{"formula": "CsLaMnS3", "sg": "Cmcm", "xc": "r²SCAN+rVV10 shifted to the HSE06 gap", "refractive index in the long-wavelength limit": 2.12, "high-frequency dielectric constant": 4.49, "refractive index at 589 nm": 2.21, "static electronic birefringence": 0.152, "refractive-index anisotropy at 589 nm": 0.193, "V-number": 15}
{"formula": "Ca2Zn4GaAl3", "sg": "P-4m2", "xc": "DFT-r2SCAN", "absorptive part of the interband relative permittivity at 0.5 eV": 29, "absorptive part of the interband relative permittivity at 0.75 eV": 20, "absorptive part of the interband relative permittivity at 1 eV": 16, "absorptive part of the interband relative permittivity at 1.25 eV": 15, "absorptive part of the interband relative permittivity at 1.5 eV": 14, "absorptive part of the interband relative permittivity at 2 eV": 24}
{"formula": "MnFeGa", "sg": "P6_3/mmc", "xc": "DFT-r2SCAN", "Fe–Ga nearest-neighbor distance [angstrom]": 2.44, "shortest Mn–Mn distance [angstrom]": 2.59}
{"formula": "La2ZrNi9", "sg": "R-3m", "xc": "DFT-r2SCAN", "shortest Ni–Ni distance [angstrom]": 2.40, "Zr–Ni nearest-neighbor distance [angstrom]": 2.81, "La–Ni nearest-neighbor distance [angstrom]": 2.85}
{"formula": "Zr2Rh4Zn3", "sg": "C2/m", "xc": "DFT-r2SCAN", "V/N [A^3/atom]": 15.3}
{"formula": "YScO2Te", "sg": "P21/m", "xc": "DFT-r2SCAN", "n(Te 5s) per atom summed over filled states": 1.7, "occupied Te 5s band centre relative to the VBM [eV]": -10.71, "n(Te 5p) per atom summed over filled states": 4.8, "occupied Te 5p band centre relative to the VBM [eV]": -2.14}
{"formula": "Fe3Co", "sg": "I4/mmm", "xc": "DFT-r2SCAN", "reflectance at 450 nm [%]": 51, "reflectance at 550 nm [%]": 55, "reflectance at 633 nm [%]": 57, "reflectance at 650 nm [%]": 57}
{"formula": "V3Ir2Pt", "sg": "P4/mmm", "xc": "DFT-r2SCAN", "abs. cross section per particle volume (small sphere in water, 400–700 nm) [μm²/μm³]": 8.0, "abs. cross section per particle volume (small sphere in water, 700–1350 nm) [μm²/μm³]": 3.5}
{"formula": "Y3Pd2Au", "sg": "P2_1/m", "xc": "DFT-r2SCAN", "density of states at the Fermi level with spin-orbit coupling [per eV per atom]": 0.61}
{"formula": "Cs2NpSe3", "sg": "C2/m", "xc": "r²SCAN+rVV10", "Np–Se nearest-neighbor distance [angstrom]": 2.86, "Cs–Se nearest-neighbor distance [angstrom]": 3.37}
{"formula": "Hf2Cr4Si5", "sg": "Ibam", "xc": "DFT-r2SCAN", "average Bader volume of Hf [Å3]": 13.0, "average Bader volume of Cr [Å3]": 11.0, "average Bader volume of Si [Å3]": 16.1}
{"formula": "ZnAlPS", "sg": "R3m", "xc": "DFT-r2SCAN", "n(Zn 3d) per atom summed over filled states": 10, "occupied Zn 3d band centre relative to the VBM [eV]": -6.48, "n(Al 3p) per atom summed over filled states": 1.7, "n(P 3p) per atom summed over filled states": 4.2, "occupied P 3p band centre relative to the VBM [eV]": -2.16, "n(S 3p) per atom summed over filled states": 5.1}
{"formula": "Ag2CdPdCl6", "sg": "P1", "xc": "r²SCAN+rVV10 shifted to the HSE06 gap", "refractive index in the long-wavelength limit": 2.11, "high-frequency dielectric constant": 4.45, "refractive index at 589 nm": 2.30, "static electronic birefringence": 0.329, "refractive-index anisotropy at 589 nm": 0.525, "direct-transition absorption onset at α = 1 × 10⁴ cm⁻¹ [eV]": 2.49}
{"formula": "BaEu2V2O8", "sg": "R-3m", "xc": "DFT-r2SCAN", "enthalpy of formation [eV per atom]": -3.12}
{"formula": "TmCuGe", "sg": "P6_3/mmc", "xc": "DFT-r2SCAN", "remark": "4f levels left out", "computed band-gap energy [eV]": 0.00}
{"formula": "C6H6CdN8O4", "sg": "C2/c", "xc": "r²SCAN+rVV10", "stiffness matrix element C44 [GPa]": 12.7, "stiffness matrix element C55 [GPa]": 11.5, "stiffness matrix element C66 [GPa]": 11.6, "stiffness matrix element C15 [GPa]": 9.0, "stiffness matrix element C25 [GPa]": 0.6, "stiffness matrix element C35 [GPa]": 4.3}
{"formula": "Rb2LiGaBi2", "sg": "Ibam", "xc": "r²SCAN+rVV10", "valence-band separation Ev1 − Ev2 [eV]": 0.11}
{"formula": "NaAg2OsBr8", "sg": "P2/m", "case": "189Os nuclear gamma resonance (NGR) spectrum", "xc": "r²SCAN+rVV10", "δ(Os) relative to the ¹⁸⁹Ir source [mm/s]": 0.85}
{"formula": "MgHfZr2", "sg": "R-3m", "xc": "DFT-r2SCAN", "absolute value of eQV_zz/h at the hafnium nucleus [MHz]": 1109, "highest-frequency Hf NQR line [MHz]": 238, "main component Vzz of the EFG tensor at Zr [×10²¹ V/m²]": 2.25, "Zr quadrupolar asymmetry parameter ηQ": 0.00, "absolute value of eQV_zz/h at the zirconium nucleus [MHz]": 9.56, "highest-frequency Zr NQR line [MHz]": 2.87}
{"formula": "TlV5S8", "sg": "Cm", "xc": "DFT-HSE06", "computed smallest direct band-gap energy Eg,dir [eV]": 1.48, "computed band gap including spin-orbit coupling [eV]": 1.40}
{"formula": "C22H24Cl4Cu2N6S2", "sg": "P-1", "xc": "r²SCAN+rVV10", "enthalpy of formation [eV per atom]": -0.10}
{"formula": "Na3Sr3SbAs2", "sg": "P-62m", "xc": "r²SCAN+rVV10 shifted to the HSE06 gap", "refractive index in the long-wavelength limit": 2.79, "high-frequency dielectric constant": 7.76, "refractive index at 589 nm": 3.43, "static electronic birefringence": 0.032, "refractive-index anisotropy at 589 nm": 0.017, "direct-transition absorption onset at α = 1 × 10⁴ cm⁻¹ [eV]": 1.83}
{"formula": "KYSiSe4", "sg": "P2_1", "xc": "r²SCAN+rVV10 shifted to the HSE06 gap", "direct-transition absorption onset at α = 1 × 10⁴ cm⁻¹ [eV]": 3.36, "computed E_onset − Eg [eV]": 0.25, "direct-transition absorption onset at α = 10 × 10⁴ cm⁻¹ [eV]": 3.85, "direct-transition absorption coefficient α(589 nm) [per μm]": 0.00, "η_max of an ideal 0.5 μm thick solar cell (direct transitions only) [%]": 1.8}
{"formula": "La2MgAl", "sg": "Fm-3m", "xc": "DFT-r2SCAN", "CIE 1976 lightness": 81, "CIELAB a* (+ red, − green)": 2, "CIELAB yellow-blue coordinate b*": -5, "CIELAB chroma C*": 5}